DFT results

Calculations on monoclinic AgSb2Se3Cl in P2_1/m with r2SCAN+rVV10 yield a computed lowest direct bandgap of 1.07 eV.

Calculations on monoclinic lithium chromate(V) (Li3CrO4) in P2/c with r2SCAN+U yield an E_f of -2.10 eV/atom.

Calculations on tetragonal ordered AuBr0.5Cl0.5 in I4_1md with r2SCAN+rVV10 yield an E_f of -0.20 eV/atom.

Calculations on YMg2Ni in Cmcm with r²SCAN yield an E_f of -0.22 eV/atom.